{"formula": "BaLa2Ga6", "sg": "P6/mmm", "xc": "r²SCAN", "average Bader charge of Ba [e]": 1.20, "average Bader charge of La [e]": 1.48, "average Bader charge of Ga [e]": -0.69}
{"formula": "tin(II) carbonate (SnCO3)", "sg": "Pnma, no. 62", "xc": "r2SCAN+rVV10", "average Bader charge of Sn [e]": 1.51, "average Bader charge of C [e]": 2.33, "average Bader charge of O [e]": -1.28}
{"formula": "TlHgGaF6", "sg": "P312", "xc": "r²SCAN", "average Bader charge of Tl [e]": 0.94, "average Bader charge of Hg [e]": 1.34, "average Bader charge of Ga [e]": 2.18, "average Bader charge of F [e]": -0.74}
{"formula": "Mg4Pd3Sn8", "sg": "P-4m2", "xc": "r²SCAN", "average Bader charge of Mg [e]": 1.56, "average Bader charge of Pd [e]": -1.24, "average Bader charge of Sn [e]": -0.31}
{"formula": "La1 Pd2 Si3", "sg": "I4/mmm, no. 139", "xc": "r²SCAN", "average Bader charge of La [e]": 1.56, "average Bader charge of Pd [e]": -0.97, "average Bader charge of Si [e]": 0.13}
{"formula": "MnH2C6O4S", "sg": "C2/c, no. 15", "xc": "r2SCAN+rVV10", "average Bader charge of Mn [e]": 1.62, "average Bader charge of H [e]": 0.13, "average Bader charge of C [e]": 0.51, "average Bader charge of O [e]": -1.29, "average Bader charge of S [e]": 0.27}
{"formula": "Pt4 Ti1 Zn3", "sg": "Pmma, no. 51", "xc": "r²SCAN", "average Bader charge of Ti [e]": 1.64, "average Bader charge of Pt [e]": -0.86, "average Bader charge of Zn [e]": 0.61}
{"formula": "In1 Pd2", "sg": "C2/m, no. 12", "xc": "r²SCAN", "average Bader charge of Pd [e]": -0.37, "average Bader charge of In [e]": 0.75}
{"formula": "Hf4 In5 Ir2", "sg": "P2/m, no. 10", "xc": "r²SCAN", "average Bader charge of Hf [e]": 1.50, "average Bader charge of Ir [e]": -1.89, "average Bader charge of In [e]": -0.44}
{"formula": "FeCl2", "sg": "C2/m", "xc": "r2SCAN+U+rVV10", "average Bader charge of Fe [e]": 1.36, "average Bader charge of Cl [e]": -0.68}
{"formula": "Br4 K3 Rb1", "sg": "Cmmm, no. 65", "xc": "r2SCAN+rVV10", "average Bader charge of Rb [e]": 0.83, "average Bader charge of K [e]": 0.84, "average Bader charge of Br [e]": -0.84}
{"formula": "dihydroxyaluminum sodium carbonate (NaAl(CO3)(OH)2)", "sg": "Imma, no. 74", "xc": "r²SCAN", "average Bader charge of Na [e]": 0.90, "average Bader charge of Al [e]": 2.60, "average Bader charge of H [e]": 0.65, "average Bader charge of C [e]": 2.37, "average Bader charge of O [e]": -1.43}
{"formula": "Cd1 Ge1 Hf1 O5", "sg": "C2/c, no. 15", "xc": "r²SCAN", "average Bader charge of Cd [e]": 1.39, "average Bader charge of Hf [e]": 2.77, "average Bader charge of Ge [e]": 2.47, "average Bader charge of O [e]": -1.33}
{"formula": "Cu2 Ir1 Ni2 Zn2", "sg": "C2/m, no. 12", "xc": "r²SCAN", "average Bader charge of Ni [e]": 0.02, "average Bader charge of Ir [e]": -0.72, "average Bader charge of Cu [e]": 0.00, "average Bader charge of Zn [e]": 0.34}
{"formula": "TiFeCoAl", "sg": "F-43m", "xc": "r²SCAN", "average Bader charge of Ti [e]": 1.37, "average Bader charge of Fe [e]": -1.46, "average Bader charge of Co [e]": -1.74, "average Bader charge of Al [e]": 1.83}
{"formula": "F8 K2 Mg3", "sg": "C2/m, no. 12", "xc": "r²SCAN", "average Bader charge of K [e]": 0.90, "average Bader charge of Mg [e]": 1.79, "average Bader charge of F [e]": -0.90}
{"formula": "Ac2 Cu1 O6 Ru1", "sg": "I4/m, no. 87", "xc": "r2SCAN+U", "average Bader charge of Cu [e]": 1.16, "average Bader charge of Ac [e]": 2.29, "average Bader charge of Ru [e]": 1.82, "average Bader charge of O [e]": -1.26}
{"formula": "Au1 Na3 O2", "sg": "P4_2/mnm, no. 136", "xc": "r²SCAN", "average Bader charge of Na [e]": 0.85, "average Bader charge of Au [e]": 0.01, "average Bader charge of O [e]": -1.29}
{"formula": "Br2 Cl1 Pb1 Rb1", "sg": "I4/mcm, no. 140", "xc": "r2SCAN+rVV10", "average Bader charge of Rb [e]": 0.89, "average Bader charge of Pb [e]": 1.24, "average Bader charge of Br [e]": -0.69, "average Bader charge of Cl [e]": -0.75}
{"formula": "Ag1 Rh2 Sc6", "sg": "Immm, no. 71", "xc": "r²SCAN", "average Bader charge of Sc [e]": 1.21, "average Bader charge of Rh [e]": -2.45, "average Bader charge of Ag [e]": -2.39}
{"formula": "La2RhPt4Ga3", "sg": "P-4m2", "xc": "r²SCAN", "average Bader charge of La [e]": 1.65, "average Bader charge of Rh [e]": -0.34, "average Bader charge of Pt [e]": -1.08, "average Bader charge of Ga [e]": 0.46}
{"formula": "C14H12Br2HgN2O4", "sg": "C2/c, no. 15", "xc": "r2SCAN+rVV10", "average Bader charge of N [e]": -1.33, "average Bader charge of H [e]": 0.09, "average Bader charge of Hg [e]": 0.78, "average Bader charge of C [e]": 0.46, "average Bader charge of O [e]": -1.18, "average Bader charge of Br [e]": -0.47}
{"formula": "Pd1 Ti4", "sg": "I4/mmm, no. 139", "xc": "r²SCAN", "average Bader charge of Ti [e]": 0.40, "average Bader charge of Pd [e]": -1.60}
{"formula": "As1 Cr2 K2 Se6", "sg": "C2/m, no. 12", "xc": "r2SCAN+rVV10", "average Bader charge of K [e]": 0.80, "average Bader charge of Cr [e]": 1.28, "average Bader charge of As [e]": 0.72, "average Bader charge of Se [e]": -0.81}
{"formula": "PdPtAuSn", "sg": "I-4m2", "xc": "r²SCAN", "average Bader charge of Pd [e]": -0.16, "average Bader charge of Pt [e]": -0.55, "average Bader charge of Au [e]": -0.28, "average Bader charge of Sn [e]": 0.99}
{"formula": "Ba4CuGa4", "sg": "P42/nmc", "xc": "r²SCAN", "average Bader charge of Ba [e]": 0.99, "average Bader charge of Cu [e]": -0.64, "average Bader charge of Ga [e]": -0.83}
{"formula": "Co5 Ni2 Pt1", "sg": "Pmmn, no. 59", "xc": "r²SCAN", "average Bader charge of Co [e]": 0.18, "average Bader charge of Ni [e]": -0.04, "average Bader charge of Pt [e]": -0.81}
{"formula": "Ce2 Hf2 O7", "sg": "Fd-3m, no. 227", "xc": "r2SCAN+U", "average Bader charge of Ce [e]": 2.16, "average Bader charge of Hf [e]": 2.72, "average Bader charge of O [e]": -1.40}
{"formula": "Ba2 Cu2 La1 O8 Ta1", "sg": "P4/mmm, no. 123", "xc": "r²SCAN", "average Bader charge of Ba [e]": 1.59, "average Bader charge of La [e]": 2.12, "average Bader charge of Cu [e]": 1.08, "average Bader charge of Ta [e]": 3.00, "average Bader charge of O [e]": -1.31}
{"formula": "Sr2Rh3PtGa4", "sg": "P-4m2", "xc": "r²SCAN", "average Bader charge of Sr [e]": 1.41, "average Bader charge of Rh [e]": -0.97, "average Bader charge of Pt [e]": -1.09, "average Bader charge of Ga [e]": 0.29}
{"formula": "Al3 Cl1 Na4 O24 Si9", "sg": "P1, no. 1", "xc": "r²SCAN", "average Bader charge of Na [e]": 0.91, "average Bader charge of Al [e]": 2.59, "average Bader charge of Si [e]": 3.35, "average Bader charge of O [e]": -1.70, "average Bader charge of Cl [e]": -0.88}
{"formula": "C8H16HgN6S2", "sg": "C2/c, no. 15", "xc": "r2SCAN+rVV10", "average Bader charge of Hg [e]": 0.74, "average Bader charge of C [e]": 0.63, "average Bader charge of N [e]": -1.32, "average Bader charge of H [e]": 0.16, "average Bader charge of S [e]": -0.19}